formula & symmetry & theory & result \\
\hline
Sr2RhTiO6 & C2/m & r2SCAN meta-GGA & DOS at the Fermi level 0.29 per eV per atom \\
hexagonal Gd$_3$Ag$_3$Ge$_2$Si & No. 189 & r2SCAN meta-GGA & formation energy -0.65 eV per atom \\
LaNi2In & Pmma & r2SCAN meta-GGA & hyperbolic bandwidth 0.00 eV; mean ε2 over 800–2500 nm (interband only, no Drude term) 43 \\
monoclinic intermetallic Ba$_2$Sr$_3$Ag$_2$ & No. 12 & r2SCAN meta-GGA & formation energy -0.15 eV per atom \\
Rb3Ac2UTe6 & C2/m, no. 12 & r2SCAN+rVV10 shifted to the HSE06 gap & refractive index at 589 nm nearly normal to the ab plane 2.30; refractive index at 589 nm for light polarized along b 2.34; n (λ = 589 nm, E at 4° to a) 2.35 \\
Ag9Au2Sn & P4/mmm & r2SCAN meta-GGA & elastic stiffness C11 123 GPa; elastic stiffness C12 95.8 GPa; elastic stiffness C13 94.0 GPa; elastic stiffness C33 122 GPa; elastic stiffness C44 38.4 GPa; elastic stiffness C66 33.5 GPa \\
orthorhombic intermetallic ScMgAgSn & No. 47 & r2SCAN meta-GGA & per-atom electron population of the occupied Sc(3d) states 2.0; band center ε_3d − E$_F$ of occupied Sc states -1.59 eV; per-atom electron population of the occupied Ag(4d) states 9.8; band center ε_4d − E$_F$ of occupied Ag states -5.07 eV; per-atom electron population of the occupied Sn(5s) states 1.6; band center ε_5s − E$_F$ of occupied Sn states -7.56 eV \\
monoclinic CaBiCuSe$_3$ (calcium bismuth copper selenide) & No. 11 & r2SCAN+rVV10 & shear modulus μ 22.6 GPa; tensile modulus 59.2 GPa; Poisson's ratio 0.31; D$_{calc}$ 6.18 g/cm³; bulk modulus (K) 51.4 GPa; universal anisotropy index A^U 1.2 \\